- Cu1 Pt2 Si2 Sr1 [P-3m1, no. 164], (10-10) face, 7.2 Å film: DFT (r2SCAN) E_vac − E_F 4.3 eV
- Ir3 Sn4 [R-3m, no. 166], (10-11) face, 3.6 Å film: HISS E_vac − E_F 4.3 eV
- C2 Hf2 N3 Nb3 [C2/m, no. 12], (100) face, 13.8 Å film: DFT (PBEsol) E_vac − E_F 4.6 eV
- Pt4Ni5 [C2/m], (110) surface, 13.3 Å film: hybrid DFT (HSE06) E_vac − E_F 4.6 eV
- Ag1 Al1 Zr1 [P-62m, no. 189], (10-10) face, 11.7 Å film: r2SCAN+SOC E_vac − E_F 3.7 eV
- InGa2Sn [P4/nmm], (100) surface, 7.4 Å film: DFT-LDA E_vac − E_F 4.2 eV
- Mo2 O6 W1 [P42/mnm, no. 136], (001) face, 4.0 Å film: DFT (PBEsol) E_vac − E_F 3.4 eV
- TaVGe [Pnma], (010) surface, 5.1 Å film: DFT (PBEsol) E_vac − E_F 4.1 eV
- Cu2 La1 Ni1 [R3m, no. 160], (11-20) face, 6.2 Å film: hybrid DFT (HSE06) E_vac − E_F 3.3 eV
- Cu2 La2 O5 [Pbam, no. 55], (010) face, 10.4 Å film: TM E_vac − E_F 4.0 eV
- Mn2Ga2Sn [P-3m1], (0001) surface, 5.0 Å film: DFT-LDA E_vac − E_F 4.9 eV
- Al1 C2 Sb1 Zr4 [P-6m2, no. 187], (11-20) face, 8.3 Å film: DFT (r2SCAN) E_vac − E_F 3.4 eV